Simulation summary

At the r2SCAN+rVV10 level, RhTeBr [P21/m, monoclinic] (remark: doubtful) shows a directionally averaged hole effective mass (harmonic mean) of 0.349 m_0.

According to PBEsol+DMFT, substitutional Al on the O site (Al(O)) in SrRu2O6 [P-31m, trigonal] (with 16.7% aluminum) has a max. long-lived d moment (PM state) of 0.306 μ_B and a max. instantaneous d moment of 1.614 μ_B.

According to r2SCAN meta-GGA, substitutional Pt on the Al site (Pt(Al)) in B2 RuAl [Pm-3m, cubic] (substitution level 1/16) has a unit cell dimension a of 2.991 angstrom, an average nearest-neighbor distance at the 8-coordinate dopant site of 2.603 angstrom and a per-atom volume change ΔV/V0 of 0.838 %.

According to r2SCAN meta-GGA, substitutional Ge on the Ta site (Ge(Ta)) in NaBa3TaO6 [R-3c, rhombohedral] (substitution level 1/4) has a net μ_spin per cell of 1 μ_B and a highest spin moment of any atom of 0.135 μ_B.

At the HSEsol level, NbPd2 (110) [I4/mmm, tetragonal] (thickness t = 9.4 Å) (remark: doubtful: it includes the strain energy of another functional's geometry) shows a surface energy per unit area of 2.11 J m-2.

According to r2SCAN meta-GGA, MgY2S3 (11-20) [P-3m1, trigonal] (thickness t = 7.6 Å) has an electron work function of 2.53 eV.

At the r2SCAN meta-GGA level, a neutral N vacancy in NbCrN [P4/nmm] (24-atom cell) shows a DOS near EF (about ±0.4 eV) of 0.437 states/eV per atom.

According to DFT (PBEsol), VWAl [P3m1, trigonal] has a lowest optical phonon frequency at Γ (imaginary shown as negative) of 177.2 cm-1.

According to r2SCAN+SOC, CsCuAs [C2/m, monoclinic] (remark: doubtful: it includes the strain energy of another functional's geometry) has an E_f of -0.39 eV atom⁻¹.

According to DFT (PBEsol), LaPSe [Pnma, orthorhombic] has a me* of 0.34 m_0.

According to DFT (PBEsol), BaLa2Zn3 (110) [P4/mmm, tetragonal] (thickness t = 10.7 Å) (remark: doubtful) has a DOS near EF (about ±0.2 eV) of 0.873 states/eV per atom.

According to r2SCAN meta-GGA, Au substituting for Ni (13-fold site) in Fe3Co4Pt3Ni2 [Pm] (1 in 6) has a DOS near EF (about ±0.4 eV) of 0.648 states/eV per atom, a DOS spin polarization near EF of -60.72 %, a net μ_spin per cell of 57.2 μ_B and a highest spin moment of any atom of 3.131 μ_B.